trigonal Sn$_2$SSe$_3$ [P-3m1, no. 164] by PBE (remark: doubtful: it includes the strain energy of another functional's geometry) -> formation energy from the elements -0.10 eV per atom
Ga6Al2P7As [P3m1] by WC (remark: doubtful: it includes the strain energy of another functional's geometry) -> formation energy from the elements -0.41 eV per atom
monoclinic Sc$_4$Se$_3$Te$_3$ [C2, no. 5] by PBE (remark: doubtful: it includes the strain energy of another functional's geometry) -> formation energy from the elements -1.32 eV per atom
tetragonal W$_6$RuPt [P4/mmm, no. 123] by BLYP -> formation energy from the elements 0.12 eV per atom
rhombohedral Hf$_3$Ta$_2$Nb$_2$N$_7$ [R3m, no. 160] by PET-OMAD-S (machine-learned potential) -> formation energy from the elements -1.48 eV per atom
AuPdSi2 [Cmcm] by PBE -> formation energy from the elements -0.08 eV per atom
WSnTe4 [Pmn21] by LDA (remark: doubtful: it includes the strain energy of another functional's geometry) -> formation energy from the elements 0.02 eV per atom
ZrGeO4 [Cmmm] by SevenNet-l3i5 (machine-learned potential) -> formation energy from the elements -2.38 eV per atom
B19 TiPt by LAK (remark: doubtful: it includes the strain energy of another functional's geometry) -> formation energy from the elements -0.98 eV per atom
tetragonal CsSrAl$_7$Ge [P4mm, no. 99] by PBEsol (remark: doubtful: it includes the strain energy of another functional's geometry) -> formation energy from the elements -0.08 eV per atom
orthorhombic RuCo$_3$ [Cmmm, no. 65] by PBE -> formation energy from the elements 0.15 eV per atom
trigonal AgLiCu$_2$Te$_2$ [P-3m1, no. 164] by PBE -> formation energy from the elements -0.20 eV per atom
hexagonal MoWS$_2$Se$_2$ [P-6m2, no. 187] by PBE+D3(BJ) -> formation energy from the elements -0.80 eV per atom
tetragonal Sc$_2$PI$_3$ [P4/mmm, no. 123] by revPBE -> formation energy from the elements -0.83 eV per atom
trigonal TiSiC$_2$ [P3m1, no. 156], P3m1 order with 12% unlike pairs by PBEsol -> formation energy from the elements -0.14 eV per atom
orthorhombic NdV$_6$Ge$_5$Si [Cmcm, no. 63] by PBE -> formation energy from the elements -0.41 eV per atom